First-principles data

Crystal & Space group & Case & Method & Remark & Result \\
\hline
the gas-phase dissociative electron attachment e⁻ + Y(NMe2)2(OH) → Y(NMe2)2⁻ + OH & - & - & PBE0-D3(BJ)//ωB97X-D3(BJ) & not checked against measurements & thermochemical reaction threshold ΔE(0 K) 4.55 eV \\
non-crystalline MgSiO3 & - & reaction Mg-O + NH3 → Mg-NH2 + H-O of one molecule with one Mg-O bond, one representative site: d(Mg–O) = 2.19 Å, attacked Mg neighbors 6 O, leaving O neighbors 1 Si + 3 Mg, ∠Mg–O–X = 90°, 90°, 99° from this bond & PBE0-D3(BJ) on r2SCAN+rVV10 geometries & a learned potential made the glass; leaves out any barrier to the bond's final parting; a higher saddle may lie on the way & calculated transition-state band gap at Γ 5.59 eV \\
zirconium carbide (ZrC) & Fm-3m & palladium interstitial defect & DFT (r2SCAN) & not checked against measurements; it pushes an atom of C off its site & solution energy of Pd relative to bulk Pd 5.92 eV \\
monoclinic zirconia & - & titanium on the zirconium site, charge -1, spin 1/2, about C1 symmetry, nucleus: O with 2 Zr at 2.01 to 2.12 Å and 1 Ti at 2.05 Å, 2.05 Å from the atom with the most spin & r2SCAN on HSE06 geometries & in a test radical the isotropic part was over 25% off the all-electron value & a_iso(¹⁷O) 2.50 MHz; uniaxial hyperfine constant b of the oxygen-17 nucleus (A∥ = a + 2b) -1.60 MHz \\
disilicon dinitride oxide (Si2N2O) & - & knocked-on silicon atom, sinoite structure, c < b < a, PKA bonded to 3 N and 1 O, 200-atom cell, 0 K, recoil along [0.4 -1 0.14], 32° from the nearest bond direction, impact parameter 0.5 Å to the Si atom 3.0 Å ahead, single trajectory at E_PKA = 56.3 eV & r2SCAN molecular dynamics & - & time of maximum potential energy 55.3 fs; distance of the primary knock-on atom (PKA) from its initial position when the potential energy is highest 2.62 Å; shortest N-N interatomic distance in the supercell during the trajectory 1.93 Å; shortest N-O interatomic distance in the supercell during the trajectory 1.99 Å; shortest N-Si interatomic distance in the supercell during the trajectory 1.21 Å; shortest O-O interatomic distance in the supercell during the trajectory 2.13 Å \\
bare W(110) surface & - & I atom (bonded to C, and to 2 W of the surface) of intact adsorbed EtI, adsorbate coverage of 0.88 per nm² & RPBE ΔSCF on r2SCAN+rVV10 geometries & its lab check passed, but had no case like this; at best metastable, as a reacted form is lower & I 3d5/2 BE (vs. EF, one-point calibration to experiment) 620.80 eV \\
4H-silicon carbide & - & chlorine on the carbon site next to titanium on the silicon site, 4H polytype, charge +2, spin 1/2, on the quasi-cubic site of C and the quasi-cubic site of Si, about Cs symmetry, nucleus: Ti with 4 C at 1.96 to 2.34 Å, 1 Cl at 2.42 Å and 1 Si at 2.62 Å, part of the defect and with the most spin & PBEsol on HSE06 geometries & - & site spin magnetisation (Voronoi-cell integration) 0.550 electrons \\
aqueous cleavage of the Si-C bond of SiF3-C6H5 (a cluster model of a low-k film, as made or after a plasma) by OH⁻ & - & 3 extra explicit H2O, [etchant] = 1 M, associative pathway & r2SCAN-D4/SMD//B3LYP-D4 & this method missed its lab check & Gibbs free energy of the first intermediate (adduct) relative to the separated reactants at 25 °C -59.8 kJ mol⁻¹; Gibbs free energy change ΔG on going from the separated reactants to the second TS (Si–O bond formation) at 25 °C -21.1 kJ mol⁻¹; G(INT2, adduct) − G(separated reactants) at 25 °C -21.4 kJ mol⁻¹; Gibbs energy of the third transition state relative to the separated reactants (Si-C breaking and H transfer, 25 °C) 53.6 kJ mol⁻¹; ΔG of the product complex vs. separated reactants (25 °C) -160.7 kJ mol⁻¹ \\
amorphous La2Hf2O7 & - & reaction La-O + NH3 → La-NH2 + H-O of one molecule with one La-O bond, at one 2.55 Å bond picked as typical, with the attacked La bonded to 8 O, and the leaving O to 1 Hf and 3 La at angles of 90°, 102° and 103° to the bond & r2SCAN+rVV10 & a learned potential made the glass & calculated Γ-point band gap of the cell before the molecule is introduced 4.23 eV; calculated zone-centre energy gap of the cell at the product geometry 4.07 eV \\
wurtzite gallium nitride & P63mc & manganese on the gallium site next to a nitrogen interstitial, charge -1, spin 2, about Cs symmetry, nucleus: Mn with 5 N at 1.92 to 2.12 Å, part of the defect and with the most spin & PBEsol on HSE06 geometries & transition-metal guests' couplings missed their lab check; the orbital term is left out, and may be large & ⁵⁵Mn isotropic hyperfine coupling constant -86.4 MHz; ⁵⁵Mn dipolar HFC constant (A∥ − A_iso)/2 23.7 MHz \\
reaction Ir(CH2CHCHCH)(Cp)* → Ir(Cp)* + CH2CHCHCH* on Ir(100) & - & - & optB88-vdW//rev-vdW-DF2 & the same calculation in rev-vdW-DF2 missed its lab check & transition-state energy relative to the adsorbed reactant 0.36 eV \\
fluorine-terminated m-ZrO2(-111) with a F surface density of 18.0 nm⁻² & - & reaction Zr* + 4 F* + 3 CH3COOH(g) → Zr vacancy + ZrF(CH3COO)3(g) + 3 HF(g) at a top Zr atom (originally bonded to 6 F; already out on the surface, 6.4 Å from its lattice site), on a reconstructed surface, cell area 1.33 nm² & HSE06-D3(BJ)//r2SCAN+rVV10 & r2SCAN+rVV10 missed its lab check on which materials etch; the surface has many rebuilt forms, and lower ones may exist; the surface is metastable, as it has a lower form & overall reaction energy per removed atom 2.76 eV \\
amorphous indium gallium zinc oxide with an atomic ratio of In:Ga:Zn = 5:1:3 & - & O atom (neighbours Zn at 1.97 Å (which has 5 O), In at 2.12 Å (5 O), In at 2.14 Å (5 O), Zn at 2.27 Å (5 O)), quenched sample no. 6, free of defects & LAK ΔSCF on r2SCAN geometries & not checked against measurements; a learned potential made the glass & core-electron binding energy shift ΔCEBE of O 1s from the O mean in the defect-free film -0.20 eV \\
In-Zn-O in the amorphous phase (In:Zn at. ratio 1:5) & - & Zn atom (bonded to 3 O; to 4 O without the defect; 1.82 Å from the defect) at an O vacancy holding one H (charge -1; as H on metal; the missing O was bonded to 2 In and 1 Zn; nearest metals In at 1.7 Å, Zn at 1.8 Å, In at 2.6 Å, Zn at 2.8 Å and In at 3.0 Å) & DFT (r2SCAN) & such values missed their lab check; a learned potential made the glass; it may ionize in a larger cell; metals trap two of the electrons, and in HSE06 such forms are almost never as stable as charge +1 & QCC C_Q for Zn-67 -13.1 MHz; EFG asymmetry parameter η 0.62 \\
amorphous In-Zn oxide (In:Zn = 5:1) & - & O atom (bonded to 4 In; 3.46 Å from the defect) at interstitial H (charge +1; as a hydroxyl; nearest metals In at 2.6 Å, In at 2.8 Å, In at 2.9 Å, In at 2.9 Å and In at 3.1 Å) & DFT (r2SCAN) & not checked against measurements; a learned potential made the glass; without the cell's charged background, about 0.2 eV higher per unit of positive charge; with the core hole its sign may differ & O 1s BE shift (initial state only) vs. mean O BE of the defect-free film 0.45 eV; initial-state chemical shift of the O 1s XPS binding energy from the same atom's defect-free value 0.08 eV \\
reaction MoCp(CO)2(NO)* → MoCp(CO)(NO)* + CO* on Mo(110) precovered with 9.1 CO per nm² & - & slab cell with a surface area of 1.75 nm² & harmonic transition-state theory on RPBE//rev-vdW-DF2 & an adsorbed state may be short-lived; the barrier may be too high, as the path starts above the reactants' lowest state; may be too fast, as any rise to the separated fragments isn't counted & log10(k1/s⁻¹), forward step, T = 200 °C -4.4; log10(k1/s⁻¹), forward step, T = 300 °C -1.2; log10(k1/s⁻¹), forward step, T = 400 °C 1.0 \\
Ta3N5 & Cmcm & interstitial Pt & r2SCAN with HSE06 band edges & a lower state may be missing; such peaks were too low in GaN & emission peak energy for radiative hole capture in charge state 0 0.61 eV \\
interstitial H near SiO2 on polar GaN faces & - & 1.8 Å into amorphous SiO2 from interface 1, Ga face (0001) of GaN against SiO2, bonded to 1 O at charge +1 and to 1 Si at charge -1 & TASK & one site in one model; includes a wider rearrangement of the stack; the H stays a proton, with its electrons on the stack's own atoms; its depth differs with its charge; the same calculation in HSE06 missed its lab check & defect effective U parameter centered on charge state 0 -2.01 eV \\
gaseous Fe2(ptac)4(OEt)2 & - & from the crystal with space group P-1, 1 formula unit per primitive cell & rev-vdW-DF2 & - & magnitude of the molecular dipole 0.00 D; mean r(Fe–O) 2.018 Å \\
(101)-oriented alpha-cristobalite SiO2 with a silanol number of 4.9 OH/nm2 (all single silanols) & - & reaction O-AlH2(NMe3)* + H2O → O-AlH(OH)(NMe3)* + H2 (co-reactant's ligand exchange; following O-H* + AlH3(NMe3) → O-AlH2(NMe3)* + H2; the grafted Al is bonded to one O of the surface), A_cell = 1.63 nm² & RPBE//r2SCAN+rVV10 & r2SCAN+rVV10 missed its lab check on barriers; a higher saddle may lie on the way & intrinsic activation energy (adsorbed state to transition state) 0.72 eV; transition-state energy relative to the separated reactants 0.32 eV; Ea,rev (from adsorbed products) 1.48 eV \\
gas-phase ligand-exchange reaction Ta(CH3)3Cl2 + Zn(C2H5)2 → Ta(C2H5)(CH3)2Cl2 + Zn(C2H5)(CH3) & - & - & ωB97M-V//ωB97X-D3(BJ) & not checked against measurements & ΔH_rxn at 298 K -13.6 kJ mol⁻¹; reaction Gibbs energy ΔrG at 100 °C and 1 bar -18.3 kJ mol⁻¹; reaction Gibbs energy ΔrG at 200 °C and 1 bar -19.6 kJ mol⁻¹; reaction Gibbs energy ΔrG at 300 °C and 1 bar -20.8 kJ mol⁻¹; reaction Gibbs energy ΔrG at 400 °C and 1 bar -22.1 kJ mol⁻¹ \\
Ru(0001), with a full layer of H in fcc hollows & - & C atom (in a molecule with no bond to the surface; bonded to 3 H and Si; one of 2 alike) of intact adsorbed SiMe2(NMe2)2, coverage 0.99 per nm² & r2SCAN+rVV10 & at best metastable, as a reacted form is lower & C–H bond length 1.09 Å; C–Si bond length 1.88 Å; vertical distance above the highest heavy atom of the adsorbate-free surface 6.0 Å \\
β-Si3N4(0001) with surface group densities of 6.0 nm⁻² for NH2 and 6.0 nm⁻² for NH & - & etch step (*N)2(*NH)SiCl + HF(g) + H2O(g) → (*N)2SiClF···*NH2 + H2O(g) (HF adding across the Si-N back bond (to *NH), with H2O as the proton's relay), A_cell = 1.50 nm² & r2SCAN+rVV10 & this method missed its lab check on barriers & barrier height ΔE‡ above the adsorbed pre-reaction complex 1.73 eV; transition-state energy relative to the separated reactants 0.25 eV; activation barrier in the backward direction from an intermediate 1.06 eV \\
amorphous In-Zn oxide (In:Zn = 1:2) & - & Zn atom (bonded to 4 O at 1.99 to 2.04 Å) (the lower in coupling of 2 such), defect-free, quenched sample 5 & r2SCAN with semicore states & such values missed their lab check; a learned potential made the glass; the sign means little, as η is near 1 & QCC C_Q for Zn-67 -17.9 MHz \\
β-gallium oxide & - & tin on the gallium site next to an oxygen interstitial, charge 0, spin 1/2, on the Ga site with 6 O at a mean 2.00 Å, about C1 symmetry, nucleus: Ga with 6 O at 1.86 to 2.20 Å, 3.37 Å from the atom with the most spin & hybrid DFT (HSE06) & this charge is never the stable one; the isotropic part lacks core polarization & smallest-magnitude principal value of the ⁶⁹Ga hyperfine tensor -26.2 MHz; gallium-69 hyperfine parameter along the principal axis of second-strongest coupling -28.0 MHz; ⁶⁹Ga principal hyperfine coupling constant (largest in magnitude) -28.3 MHz \\
reaction IrCl(CO)3* + Al* → Ir(CO)3* + AlCl* on Al/Ir-terminated IrAl(110) precovered with 3.9 Al per nm² & - & slab cell with a surface area of 1.02 nm² & rev-vdW-DF2 & this method missed its lab check on clean surfaces' barriers; only an estimate, as no saddle converged; the clean surface's cell may differ in width; the clean surface's value is doubtful; the top lies below the separated reactants or products & coverage-induced shift of the transition-state energy from its clean-surface value, both relative to the gas phase 0.62 eV \\
Ga-Zn-O in the amorphous phase (Ga:Zn at. ratio 5:1) & - & 15 O atoms (those within 4 Å of the defect) at an O vacancy holding one H (charge -1; as H on metal; the missing O was bonded to 2 Ga and 1 Zn; nearest metals Ga at 1.6 Å, Ga at 1.6 Å, Zn at 2.3 Å, Ga at 2.9 Å and Ga at 3.1 Å) & DFT (r2SCAN) & not checked against measurements; a learned potential made the glass; metals trap two of the electrons; without the cell's charged background, about 0.2 eV higher per unit of positive charge & mean initial-state ΔEB(O 1s) relative to the same atoms with no defect -0.19 eV \\
bixbyite In2O3 & Ia-3 & Mg on In's site next to Zr on In's site, charge +1, spin 1/2, on the In site with 6 O at a mean 2.18 Å and the In site with 6 O at a mean 2.19 Å, about C1 symmetry, nucleus: In with 6 O at 2.12 to 2.32 Å, 4.82 Å from the atom with the most spin & r2SCAN on HSE06 geometries & the isotropic part lacks core polarization & Fermi contact hyperfine parameter a of ¹¹⁵In -79.7 MHz; ¹¹⁵In anisotropic HF coupling A_aniso (A∥ = A_iso + 2A_aniso) 1.99 MHz \\
reduced-density amorphous InGaZnO4 (ρ = 5.53 g cm⁻³) & - & O atom (of a hydroxyl; neighbours Ga at 1.95 Å (which has 4 O), Zn at 1.98 Å (4 O); H at 1.002 Å; 1.0 Å from the defect) at interstitial H (charge +1; as a hydroxyl; nearest metals Ga at 2.3 Å, Zn at 2.3 Å, Zn at 2.7 Å, Ga at 2.8 Å and In at 3.0 Å) & LAK ΔSCF on r2SCAN geometries & a learned potential made the glass; without the cell's charged background, about 0.2 eV higher per unit of positive charge & core-electron binding energy shift ΔCEBE of O 1s from the O mean in the defect-free film 1.40 eV \\
aqueous scission of the silicon–oxygen bond in Si(OSiH3)2(OH)-OH (a molecular model for SiO2) by H3PO4 in the presence of H3O⁺ & - & 3 extra explicit H2O, [preassociated etchant] = 1 M, associative mechanism & PBE0-D3(BJ)/SMD//B3LYP-D4 & this method missed its lab check; the change with temperature is unreliable & log10(k_Eyring/s⁻¹) per bond at 80 °C with 1 mol/L pre-associated etchant 0.4; log10(k_Eyring/s⁻¹) per bond at 160 °C with 1 mol/L pre-associated etchant 0.7 \\
tetragonal lead titanate & P4mm & lithium on the lead site & r2SCAN with HSE06 band edges + a hydrogenic model with r2SCAN's band mass & the host's gap is unsure; this method missed its lab check & ε(0/−) − Ev 0.01 eV; Ec − ε(0/−) 3.05 eV \\
c-silicon & - & fluorine interstitial defect next to an oxygen interstitial defect, μ_tot(q = 0) = 1 μB, μ_tot(q = -1) = 0 μB, q = 0 in a metastable atomic configuration & HISS & one charge is never the lowest (negative U); from an extrapolated curve; such values missed their lab check & structural relaxation energy of the q = 0 state from the atomic positions of the q = -1 state 0.46 eV; Huang–Rhys factor on the q = 0 potential energy surface, starting from the q = -1 structure 17 \\